TiN(001)/m-HfO$_{2}$(010)/TiN(001) stack, O atom (bonded to 4 Hf at 2.09 to 2.48 Å; 2.5 Å from the defect's centre; 4.2 Å into the monoclinic HfO2(010) from the electrode's outer plane) at an O vacancy (4.4 Å into the monoclinic HfO2(010) from the electrode's outer plane) in a stack
functional: r2SCAN ΔSCF
remark: atoms' shifts narrowly missed their lab check; one small model of the interface; the stack has a lower, rebuilt form
O 1s core-level shift relative to the same atom in the defect-free structure: 0.14 eV

(110) surface of copper, initially bare, with 2.8 sulfur atoms added per square nanometer, recoil ejection of S from the surface, 5.594 eV primary knock-on atom S in the topmost position, 5 S–Cu bonds to the slab, directed along the normal toward vacuum, 0.72 nm² cell, 0 K, one simulation
functional: r2SCAN molecular dynamics
change in potential energy ΔU at t = 9.22 fs: 0.68 eV
change in potential energy ΔU at t = 19.88 fs: 2.14 eV
change in potential energy ΔU at t = 33.39 fs: 3.62 eV
change in potential energy ΔU at t = 48.54 fs: 4.31 eV
change in potential energy ΔU at t = 72.48 fs: 4.86 eV
change in potential energy ΔU at t = 106.46 fs: 5.10 eV

reaction SiH2I2* → SiHI2* + H* on Si-terminated CoSi2(111) precovered with 2.7 Me-amd per nm², 1.49 nm² cell, Me-amd: N,N'-dimethylacetamidinate
functional: rev-vdW-DF2
remark: not checked against measurements; the layer rearranges into a lower form than its reference; the layer rearranges into a higher form than its reference, and a lower one may exist; the layer has a lower arrangement that the search missed
reaction energy relative to isolated adsorbed species, without coadsorbate interactions: -0.71 eV

tetragonal STO (space group I4/mcm), Ru$_{\mathrm{Ti}}$, M$_{tot}$ = 2 μ_B at q = 0, M$_{tot}$ = 1 μ_B at q = -1
functional: r2SCAN
remark: depends on the cell's size; may include a distortion of the host itself; such values missed their lab check
E$_{rel}$ (q = 0, from the q = -1 geometry): 0.63 eV
Huang–Rhys factor on the q = 0 potential energy surface, starting from the q = -1 structure: 13
effective phonon frequency ħΩ for charge state 0 in the 0/-1 configuration coordinate diagram: 34 meV
E$_{rel}$ (q = -1, from the q = 0 geometry): 0.63 eV
Huang–Rhys factor on the q = -1 potential energy surface, starting from the q = 0 structure: 13
effective phonon frequency ħΩ for charge state -1 in the 0/-1 configuration coordinate diagram: 34 meV

monoclinic zirconium dioxide (space group P2$_{1}$/c), Ni$_{\mathrm{Zr}}$, charge -2, spin 1, about C1 symmetry, nucleus: O with 2 Zr at 1.97 to 2.09 Å and 1 Ni at 1.98 Å, 1.98 Å from the atom with the most spin
functional: HSE06
integrated p spin density inside the atomic PAW sphere: 0.037 electrons

5-layer stack of H-MoTe2 in AbA BcB AbA CaC AbA stacking, stacking sequence read from the bottom up, capital letters denote anions
functional: optB86b-vdW
remark: not checked against measurements
lattice constant a (taken from the isolated layer and kept fixed): 3.518 Å
Δφ (electrostatic potential in vacuum, above minus below): 0.5 mV
vertical 2D polarization (up is positive): 0.004 pC/m

Ir(MeCp)(cod) adsorbed on Ir(111) precovered with 5.6 CO per nm², 1.61 nm² cell, cod: 1,5-cyclooctadiene
functional: r2SCAN+rVV10//rev-vdW-DF2
remark: the same calculation in rev-vdW-DF2 missed its lab check on clean surfaces
adsorption energy E$_{ads}$ (negative = bound): -1.44 eV
adsorption energy difference from the bare surface (positive if weaker): 0.21 eV

amorphous Hf0.5Zr0.5O2 on amorphous SiO2, Hf atom (bonded to 5 O at 1.96 to 2.32 Å and 1 Zr at 3.63 Å; 2.1 Å from the defect's centre; 0.9 Å into the amorphous Hf0.5Zr0.5O2 from the interface) at an O vacancy (charge 0; 2.7 Å into the amorphous Hf0.5Zr0.5O2 from the interface) in a stack
functional: HSE06 ΔSCF
remark: atoms' shifts narrowly missed their lab check; one small model of the interface; the frozen core made Hf's shifts 21% too large in test molecules
Hf 4f core-electron binding energy shift (ΔCEBE), zeroed at the interior average of the amorphous Hf$_{0.5}$Zr$_{0.5}$O$_{2}$ film without the defect: -0.93 eV

pre-reaction complex of the gas-phase silylation CoCl$_{2}$ + SiH$_{2}$Cl$_{2}$ → Co(SiHCl$_{2}$)Cl + HCl, quartet spin state
functional: ωB97X-D3(BJ)
scissile Co–Cl bond distance: 2.16 Å
Mayer bond order of the Co–Cl bond broken in the reaction: 0.92
scissile H–Si bond distance: 1.47 Å
Mayer bond order of the H–Si bond broken in the reaction: 0.95
Co–Si separation for the bond created by the reaction: 3.54 Å
Mayer bond order of the new Co–Si bond made by the reaction: 0.00

wurtzite AlN (space group P63mc), Zn on Al's site next to a vacancy of Al, net spin 2 μB at charge 0 and 3 μB at charge -1
functional: HISS
remark: the spin is unsure; may be a broken-symmetry spin state; such values missed their lab check
photoluminescence linewidth at 0 K for recombination of a valence-band hole with the defect in charge state -1: 0.58 eV

monoclinic HfO2 (space group P21/c), Ti on Hf's site next to interstitial F, charge -2, spin 1/2, about C1 symmetry, nucleus: Hf with 7 O at 2.02 to 2.27 Å, 3.34 Å from the atom with the most spin
functional: PBEsol on HSE06 geometries
spin-up minus spin-down electron count in the atom's Voronoi cell: 0.005 electrons

4H-silicon carbide, Al$_{\mathrm{Si}}$-Cl$_{\mathrm{C}}$ pair, 4H polytype, charge 0, on the Si site with 4 C at 1.89 to 1.90 Å and the C site with 4 Si at 1.88 to 1.90 Å, atom: Si with 3 C at 1.85 Å and 3 Si at 2.48 to 2.50 Å, 2.6 Å from the defect
functional: r2SCAN ΔSCF
remark: such values missed their lab check; the frozen core may make Si's shifts 10 to 20% too large
Si 2p XPS chemical shift vs. the equivalent site in the defect-free crystal: -1.15 eV
Si 2p BE shift referenced to the mean over Si sites in the pristine host: -1.17 eV
initial-state contribution to the Si 2p core-level shift relative to the same site in the perfect crystal: -0.62 eV
core-hole screening component of the silicon 2p XPS chemical shift vs. the same crystallographic site in the defect-free crystal: -0.53 eV

rupture of the Ta–N linkage of TaO(OH)$_{2}$-NHTaO(OH)$_{2}$, a molecular model of the oxidised tantalum nitride surface, by the F⁻ anion in aqueous medium, 3 additional explicit H₂O, etchant at 1 mol L⁻¹, path starting with binding of the new group at the metal center
functional: LC-ωPBE-D3(BJ)/SMD//B3LYP-D4
remark: this method missed its lab check; includes the metal's uptake of water; the metal may hold too few waters; forms with a further bridge, which can be much lower, were left out
free energy of the pre-reaction complex with respect to the isolated reactants at 25 °C: -93.4 kJ mol⁻¹
activation free energy from the separated reactants to the first transition state (Ta–F bond formation) at 25 °C: -82.1 kJ mol⁻¹
Gibbs free energy of the intermediate (bond intact, new non-water ligand on the metal) relative to the separated reactants at 25 °C: -154.5 kJ mol⁻¹
G$_{rel}$(TS2) at 25 °C (Ta–N bond rupture, isolated reactants = 0): -110.5 kJ mol⁻¹
G(product complex) − G(separated reactants) at 25 °C: -187.6 kJ mol⁻¹

reaction Ru(C6H6)(tmm)* → Ru(cyclo[CCHCHCHCHCH])(tmm)* + H* on Ru(0001) precovered with 10.1 O per nm², 1.59 nm² cell, tmm: trimethylenemethane
functional: harmonic transition-state theory on RPBE//rev-vdW-DF2
remark: any barrier to entering the layer is left out; may be too fast, as any rise to the separated fragments isn't counted
log10(reaction probability per collision from the gas) at 300 °C, site blocking by the layer ignored: -18.3

magnesia, Pt$_{\mathrm{i}}$, most stable configuration on the diffusion path
functional: HSE06
remark: not checked against measurements
relaxation volume in charge state 0: 36.2 Å^3

single palladium adatom at the B-type step edge, with its triangular microfacet, on rhodium (111)
functional: transition-state theory on RPBE with PBEsol's prefactor
remark: the same calculation in r2SCAN+rVV10 missed its lab check on barriers
per-path rate constant for adatom hopping on the terrace at 25 °C: 1.3e+10 s⁻¹
per-path rate constant for adatom hopping on the terrace at 100 °C: 3.5e+10 s⁻¹